Within r2SCAN+rVV10//rev-vdW-DF2, the reaction Rh(cod)Cp(g) + 26 HCOOH(g) → Rh(s) + 39 CO(g) + 43/2 H2(g) + 13 H2O(g) (cod: 1,5-cyclooctadiene) (remark: this method missed its lab check, putting depositions too far uphill) is found to have a reaction energy without zero-point or thermal corrections of 45.55 eV, a Gibbs free energy change at 200 °C for gaseous reactants and products each at 1 bar of 7.25 eV, a Gibbs free energy change at 300 °C for gaseous reactants and products each at 1 bar of 0.64 eV and a Gibbs free energy change at 400 °C for gaseous reactants and products each at 1 bar of -5.99 eV.